{"compound": "WMoNiAl", "space_group": "F-43m", "method": "PET-OMat-S (machine-learned potential)", "vL (polycrystal) [km s⁻¹]": 5.170, "polycrystalline transverse sound velocity [km s⁻¹]": 2.388, "Debye temperature derived from elastic moduli [K]": 329.2}
{"compound": "Ni2PtAg3Bi6", "space_group": "R-3", "method": "PBEsol", "vL (polycrystal) [km s⁻¹]": 3.221, "polycrystalline transverse sound velocity [km s⁻¹]": 1.502, "Debye temperature derived from elastic moduli [K]": 178.1}
{"compound": "LiHg2TlSeS3", "space_group": "Cm", "method": "PBEsol", "vL (polycrystal) [km s⁻¹]": 3.073, "polycrystalline transverse sound velocity [km s⁻¹]": 1.461, "Debye temperature derived from elastic moduli [K]": 167.0}
{"compound": "TiTaMnNi", "space_group": "F-43m", "method": "MACE-MPA-0 (machine-learned potential)", "vL (polycrystal) [km s⁻¹]": 4.954, "polycrystalline transverse sound velocity [km s⁻¹]": 2.311, "Debye temperature derived from elastic moduli [K]": 322.8}
{"compound": "ordered Ti3RuZn1.5Cd0.5", "space_group": "I4mm", "method": "r²SCAN", "vL (polycrystal) [km s⁻¹]": 5.764, "polycrystalline transverse sound velocity [km s⁻¹]": 3.098, "Debye temperature derived from elastic moduli [K]": 413.0}
{"compound": "TaNb2Mo3", "space_group": "Cmmm", "method": "PBEsol", "vL (polycrystal) [km s⁻¹]": 5.566, "polycrystalline transverse sound velocity [km s⁻¹]": 2.708, "Debye temperature derived from elastic moduli [K]": 357.3}
{"compound": "TiRu2In", "space_group": "Fm-3m", "method": "PET-OMat-S (machine-learned potential)", "vL (polycrystal) [km s⁻¹]": 5.335, "polycrystalline transverse sound velocity [km s⁻¹]": 2.617, "Debye temperature derived from elastic moduli [K]": 349.1}
{"compound": "ordered In0.2Ga0.8P0.8Sb0.2", "space_group": "Cm", "method": "PET-OMAD-S (machine-learned potential)", "vL (polycrystal) [km s⁻¹]": 4.988, "polycrystalline transverse sound velocity [km s⁻¹]": 2.784, "Debye temperature derived from elastic moduli [K]": 326.5}
{"compound": "ordered In0.5Ga0.5N", "space_group": "Cm", "method": "r²SCAN", "vL (polycrystal) [km s⁻¹]": 6.359, "polycrystalline transverse sound velocity [km s⁻¹]": 3.440, "Debye temperature derived from elastic moduli [K]": 480.8}
{"compound": "WVGeSi3", "space_group": "Cm", "method": "PBEsol", "vL (polycrystal) [km s⁻¹]": 7.120, "polycrystalline transverse sound velocity [km s⁻¹]": 4.452, "Debye temperature derived from elastic moduli [K]": 615.2}
{"compound": "ordered Zn0.5Cd0.5S0.25Se0.5Te0.25", "space_group": "P1", "method": "PBEsol", "vL (polycrystal) [km s⁻¹]": 3.933, "polycrystalline transverse sound velocity [km s⁻¹]": 1.956, "Debye temperature derived from elastic moduli [K]": 221.9}
{"compound": "ordered TiAuIn0.5Ga1.5", "space_group": "Fmmm", "method": "PBEsol", "vL (polycrystal) [km s⁻¹]": 4.360, "polycrystalline transverse sound velocity [km s⁻¹]": 2.235, "Debye temperature derived from elastic moduli [K]": 293.0}